Computed values

Ni$_4$Th$_3$Si$_4$ (space group Immm); r²SCAN; average interband contribution to Im(ε) in the 800–2500 nm range: 32
Pt$_2$Mg (space group C2/m); r²SCAN; average interband contribution to Im(ε) in the 800–2500 nm range: 49
AlGa$_2$Ti (space group I$\bar{4}$m2); r²SCAN; average interband contribution to Im(ε) in the 800–2500 nm range: 15
Hf4Ir2In5 (space group P2/m); r²SCAN; average interband contribution to Im(ε) in the 800–2500 nm range: 39
BaCu3As2 (space group C2/m); r²SCAN; average interband contribution to Im(ε) in the 800–2500 nm range: 11
CoNi2Pt (space group I4/mmm); r²SCAN; average interband contribution to Im(ε) in the 800–2500 nm range: 40
AlRuCe (space group Pnma); r²SCAN; average interband contribution to Im(ε) in the 800–2500 nm range: 40
MgPd4Ag (space group Cmmm); r²SCAN; average interband contribution to Im(ε) in the 800–2500 nm range: 32
Bi$_3$Se$_4$ (space group C2/m); r2SCAN+rVV10; average interband contribution to Im(ε) in the 800–2500 nm range: 8.7
La3Ni2Sn7 (space group Cmmm); r²SCAN; average interband contribution to Im(ε) in the 800–2500 nm range: 46
Ga$_2$CuPdY (space group I$\bar{4}$m2); r²SCAN; average interband contribution to Im(ε) in the 800–2500 nm range: 32
RuIr2 (space group I4/mmm); r²SCAN; average interband contribution to Im(ε) in the 800–2500 nm range: 63